Calculated properties

wet-etch step in which aqueous HF breaks the In-N bond of [In(OH)₃-NH₂]⁻ (model cluster for InN at high pH), 3 further explicit waters, etchant at 1 mol/L, a path on which the metal first binds the new group; PBE0-D3(BJ)/SMD//B3LYP-D4 (remark: this method missed its lab check; includes the metal's uptake of water; the metal may hold too few waters); free energy of the product complex with respect to the isolated reactants at 25 °C -70.4 kJ mol⁻¹
the aqueous cleavage of the Si-O bond of Si(CH3)3-OH (a cluster model of a low-k organosilicate) by acid hydrolysis with H3O⁺, 3 further explicit waters, etchant at 1 mol/L, direct path with no adduct; ωB97M-V/SMD//B3LYP-D4 (remark: this method missed its lab check; a structure keeps a stray imaginary mode; probably too high, as the hydronium must stay beside the bond); free energy of the product complex with respect to the isolated reactants at 25 °C 27.3 kJ mol⁻¹
the aqueous cleavage of the Si-N bond of SiF3-N(CH3)2 (a cluster model of SiCN) by water, 3 further explicit waters, in pure water, associative path; DLPNO-CCSD(T)/CBS//B3LYP-D4 plus ωB97M-V/SMD solvation (remark: this method missed its lab check); free energy of the product complex with respect to the isolated reactants at 25 °C -98.3 kJ mol⁻¹
Si-N bond breaking by H₂PO₄⁻ (aqueous, SiO_xN_y cluster model Si(OSiH₃)(NH₂)₂-NHSiH₃), 3 further explicit waters, etchant at 1 mol/L, associative path; LC-ωPBE-D3(BJ)/SMD//B3LYP-D4 (remark: this method missed its lab check); free energy of the product complex with respect to the isolated reactants at 25 °C -27.7 kJ mol⁻¹
the aqueous cleavage of the Si-Si bond of SiF3-SiH2SiH3 (a cluster model of silicon) by F⁻, 3 further explicit waters, etchant at 1 mol/L, associative path; r2SCAN-D4/SMD//B3LYP-D4 (remark: this method missed its lab check); free energy of the product complex with respect to the isolated reactants at 25 °C -127.0 kJ mol⁻¹
aqueous H₂O₂ oxidation, with HF participating, of the Ge–Si bond in a cluster mimicking SiGe (Ge(OH)₃-SiH₃), 3 further explicit waters, etchant at 1 mol/L, its parts already together, multistep oxidation; ωB97M-V/SMD//B3LYP-D4 (remark: this method missed its lab check); free energy of the product complex with respect to the isolated reactants at 25 °C -430.8 kJ mol⁻¹
HO₂⁻ cleavage of the Si–N bond in Si(NH₂)(OH)₂–NH₂ (Si3N4 cluster model) in aqueous solution, without O–O bond scission, 3 further explicit waters, etchant at 1 mol/L, associative path; ωB97M-V/C-PCM//B3LYP-D4 (remark: this method missed its lab check); free energy of the product complex with respect to the isolated reactants at 25 °C -32.0 kJ mol⁻¹
HF-induced splitting of VO(OH)₂-OVO(OH)₂ (V₂O₅ model cluster) at its V–O bond under aqueous conditions, 3 further explicit waters, etchant at 1 mol/L, a path on which the metal first binds the new group; PBE0-D3(BJ)/SMD//B3LYP-D4 (remark: this method missed its lab check; includes the metal's uptake of water; the metal may hold too few waters; forms with a further bridge, which can be much lower, were left out); free energy of the product complex with respect to the isolated reactants at 25 °C 48.8 kJ mol⁻¹
the aqueous cleavage of the Si-O bond of SiF3-OSiF3 (a cluster model of SiO2) by HF with H3O⁺, 3 further explicit waters, etchant at 1 mol/L, its parts already together, associative path; r2SCAN-D4/SMD//B3LYP-D4 (remark: this method missed its lab check); free energy of the product complex with respect to the isolated reactants at 25 °C 25.3 kJ mol⁻¹
OH⁻ attack on a SiF₃-Ge(SiH₃)₃ cluster representing SiGe with Si–Ge bond rupture in aqueous medium, 3 further explicit waters, etchant at 1 mol/L, associative path; ωB97M-V/C-PCM//B3LYP-D4 (remark: this method missed its lab check); free energy of the product complex with respect to the isolated reactants at 25 °C -157.0 kJ mol⁻¹
HF₂⁻-driven scission of the Si–P bond of SiF₃–PH₂, a cluster model of P-doped silicon, in aqueous solution, 3 further explicit waters, etchant at 1 mol/L, associative path; DLPNO-CCSD(T)/CBS//B3LYP-D4 plus ωB97M-V/SMD solvation (remark: this method missed its lab check); free energy of the product complex with respect to the isolated reactants at 25 °C -125.4 kJ mol⁻¹
Al–O bond scission in Al(OH)₂(H₂O)-OAl(OH)₂(H₂O), a molecular model of Al₂O₃, via acidic hydrolysis with H₃O⁺ in water, 3 further explicit waters, etchant at 1 mol/L, hydrolysis; ωB97M-V/C-PCM//B3LYP-D4 (remark: this method missed its lab check; includes the metal's uptake of water; the metal may hold too few waters; forms with a further bridge, which can be much lower, were left out); free energy of the product complex with respect to the isolated reactants at 25 °C -42.6 kJ mol⁻¹
the aqueous cleavage of the Si-O bond of Si(OH)2-O in the ring Si(OH)2O(SiH2O)3 (a cluster model of SiO2) by HF with HCl, 3 further explicit waters, etchant at 1 mol/L, its parts already together, associative path; PBE0-D3(BJ)/SMD//B3LYP-D4 (remark: this method missed its lab check); free energy of the product complex with respect to the isolated reactants at 25 °C 4.6 kJ mol⁻¹
Ge–O bond breaking by H₃PO₄(aq) in the oxide of SiGe modeled as a Ge(OH)₃-OSiH₃ cluster, 4 further explicit waters, etchant at 1 mol/L, associative path; ωB97M-V/C-PCM//B3LYP-D4 (remark: this method missed its lab check); free energy of the product complex with respect to the isolated reactants at 25 °C 23.3 kJ mol⁻¹
In(OH)₂(H₂O)-OGa(OH)₂(H₂O) cluster (model of an In-, Ga-, Zn- or Sn-based oxide such as IGZO or ITO) undergoing In-O bond cleavage by HF in aqueous solution, 3 further explicit waters, etchant at 1 mol/L, a path on which the metal first binds the new group; PBE0-D3(BJ)/SMD//B3LYP-D4 (remark: this method missed its lab check; includes the metal's uptake of water; the metal may hold too few waters; forms with a further bridge, which can be much lower, were left out); free energy of the product complex with respect to the isolated reactants at 25 °C -53.9 kJ mol⁻¹
H₃PO₄ attack with Si–N bond breaking at the Si(NH₂)₂-NH site of a Si(NH₂)₂NH(SiH₂NH)₃ ring cluster representing silicon nitride in aqueous medium, 3 further explicit waters, etchant at 1 mol/L, associative path; ωB97M-V/C-PCM//B3LYP-D4 (remark: this method missed its lab check); free energy of the product complex with respect to the isolated reactants at 25 °C -83.5 kJ mol⁻¹
cleavage of the Ta–O bond by aqueous Cl⁻ in the TaO(OH)₂-OTaO(OH)₂ cluster model of Ta₂O₅, 3 further explicit waters, etchant at 1 mol/L, a path on which the metal first binds the new group; LC-ωPBE-D3(BJ)/SMD//B3LYP-D4 (remark: this method missed its lab check; includes the metal's uptake of water; the metal may hold too few waters; forms with a further bridge, which can be much lower, were left out); free energy of the product complex with respect to the isolated reactants at 25 °C -41.6 kJ mol⁻¹
bond-breaking attack by aqueous H₂O₂, whose O–O bond stays intact, on the Hf–O bond of the Hf-silicate model cluster Hf(OSiH₃)₂(OH)–OSiH₃, 3 further explicit waters, etchant at 1 mol/L, a path on which the metal first binds the new group; r2SCAN-D4/SMD//B3LYP-D4 (remark: this method missed its lab check; includes the metal's uptake of water; the metal may hold too few waters; forms with a further bridge, which can be much lower, were left out); free energy of the product complex with respect to the isolated reactants at 25 °C -34.7 kJ mol⁻¹
the aqueous cleavage of the B-O bond of B(OH)2-OSi(OH)3 (a cluster model of borosilicate glass) by HCl, 3 further explicit waters, etchant at 1 mol/L, its parts already together, associative path; PBE0-D3(BJ)/SMD//B3LYP-D4 (remark: this method missed its lab check); free energy of the product complex with respect to the isolated reactants at 25 °C 56.1 kJ mol⁻¹
hydrolysis of the Si-Si bond in SiF₃-SiH₂OH (a cluster model of silicon) in aqueous solution, 3 further explicit waters, in pure water, associative path; ωB97M-V/SMD//B3LYP-D4 (remark: this method missed its lab check); free energy of the product complex with respect to the isolated reactants at 25 °C -112.5 kJ mol⁻¹
the aqueous cleavage of the Si-O bond of Si(OH)3-OSiH3 (a cluster model of SiO2) by H3PO4 with H3O⁺, 3 further explicit waters, etchant at 1 mol/L, its parts already together, associative path; LC-ωPBE-D3(BJ)/SMD//B3LYP-D4 (remark: this method missed its lab check); free energy of the product complex with respect to the isolated reactants at 25 °C 36.3 kJ mol⁻¹
the aqueous cleavage of the Si-O bond of SiF3-OSn(OH)3 (a cluster model of a silicate of Sn) by water, 3 further explicit waters, in pure water, associative path; r2SCAN-D4/SMD//B3LYP-D4 (remark: this method missed its lab check; includes the metal's uptake of water; the metal may hold too few waters; forms with a further bridge, which can be much lower, were left out); free energy of the product complex with respect to the isolated reactants at 25 °C -44.2 kJ mol⁻¹
OH⁻ attack on a SiF₃-OSi(OH)₃ cluster representing SiO₂ with Si–O bond rupture in aqueous medium, 1 further explicit water, etchant at 1 mol/L, associative path; ωB97M-V/C-PCM//B3LYP-D4 (remark: this method missed its lab check; with so few waters the separated reactants lie too high, so the etchant seems too reactive); free energy of the product complex with respect to the isolated reactants at 25 °C -127.3 kJ mol⁻¹
aqueous reaction in which F⁻ breaks the Ge-Ge bond of the Ge model cluster Ge(GeH₃)(OH)₂-GeH₃, 1 further explicit water, etchant at 1 mol/L, associative path; PBE0-D3(BJ)/SMD//B3LYP-D4 (remark: this method missed its lab check; with so few waters the separated reactants lie too high, so the etchant seems too reactive); free energy of the product complex with respect to the isolated reactants at 25 °C 8.4 kJ mol⁻¹
aqueous cleavage of the Si-N bond of SiCl(OH)2-NHSiH3 (a cluster model of nitride with leftover Cl) by two HF, 3 further explicit waters, etchant at 1 mol/L, its parts already together, associative path; ωB97M-V/SMD//B3LYP-D4 (remark: this method missed its lab check); free energy of the product complex with respect to the isolated reactants at 25 °C -71.9 kJ mol⁻¹
H₂SO₄-induced splitting of WO₂(OH)-OWO₂OH (WO₃ model cluster) at its W–O bond under aqueous conditions, 3 further explicit waters, etchant at 1 mol/L, its parts already together, a path on which the metal first binds the new group; r2SCAN-D4/SMD//B3LYP-D4 (remark: this method missed its lab check; includes the metal's uptake of water; the metal may hold too few waters; forms with a further bridge, which can be much lower, were left out); free energy of the product complex with respect to the isolated reactants at 25 °C -9.4 kJ mol⁻¹
H₃PO₄-induced splitting of TaO(OH)₂-OTaO(OH)₂ (Ta₂O₅ model cluster) at its Ta–O bond under aqueous conditions, no further explicit waters, etchant at 1 mol/L, a path on which the metal first binds the new group; ωB97M-V/SMD//B3LYP-D4 (remark: this method missed its lab check; includes the metal's uptake of water; the metal may hold too few waters; forms with a further bridge, which can be much lower, were left out); free energy of the product complex with respect to the isolated reactants at 25 °C -22.3 kJ mol⁻¹
aqueous-phase reaction of HF₂⁻ with Si(OH)₃-Si(SiH₃)₃ (Si cluster model) that breaks the Si-Si bond, 3 further explicit waters, etchant at 1 mol/L, associative path; r2SCAN-D4/SMD//B3LYP-D4 (remark: this method missed its lab check); free energy of the product complex with respect to the isolated reactants at 25 °C -96.8 kJ mol⁻¹
cleavage of the Si–O bond in Si(CH₃)F₂-OSiH₃, a molecular model of low-k organosilicate glass, by aqueous HF, 3 further explicit waters, etchant at 1 mol/L, associative path; DLPNO-CCSD(T)/CBS//B3LYP-D4 plus ωB97M-V/SMD solvation (remark: this method missed its lab check); free energy of the product complex with respect to the isolated reactants at 25 °C 32.8 kJ mol⁻¹
aqueous H₂O₂/F⁻ oxidation of the Ge-Si bond in a GeH₃-SiH₃ cluster representing SiGe, 3 further explicit waters, etchant at 1 mol/L, its parts already together, multistep oxidation; ωB97M-V/C-PCM//B3LYP-D4 (remark: this method missed its lab check); free energy of the product complex with respect to the isolated reactants at 25 °C -389.4 kJ mol⁻¹
Si–N bond cleavage in water of the SiON model cluster Si(OSiH₃)(NH₂)₂–NHSiH₃ by two equivalents of HF, 3 further explicit waters, etchant at 1 mol/L, its parts already together, associative path; LC-ωPBE-D3(BJ)/SMD//B3LYP-D4 (remark: this method missed its lab check); free energy of the product complex with respect to the isolated reactants at 25 °C -133.9 kJ mol⁻¹
HF-induced splitting of Ga(OH)₂(H₂O)-SbH₂ (GaSb model cluster) at its Ga–Sb bond under aqueous conditions, 3 further explicit waters, etchant at 1 mol/L, a path on which the metal first binds the new group; PBE0-D3(BJ)/SMD//B3LYP-D4 (remark: this method missed its lab check; includes the metal's uptake of water; the metal may hold too few waters); free energy of the product complex with respect to the isolated reactants at 25 °C -2.0 kJ mol⁻¹